r²SCAN+rVV10//rev-vdW-DF2 predicts that H2* + F* → HF* + H* on Rh(111) (11.9 F/nm² precoverage) (1.01 nm² cell) (remark: the same calculation in rev-vdW-DF2 missed its lab check on clean surfaces' barriers; the slab's lower magnetic state isn't used) has an E_a relative to separately adsorbed reactants of 0.27 eV.